Calculated properties

[rev-vdW-DF2//r2SCAN+rVV10] H-covered Si(001)-2×1, reaction SiH3CH3(g) + H* → SiH2CH3* + H2(g) (exchange with a surface group; the two bonds swap partners) at a surface Si atom, 2.36 nm² cell (remark: not checked against measurements): reactant E_ad (negative for exothermic adsorption) = -0.26 eV, reaction energy from separated reactants to separated products = -0.28 eV, pre-desorption reaction energy E_rxn (vs. separated reactants) = -0.33 eV, gaseous product desorption energy = 0.05 eV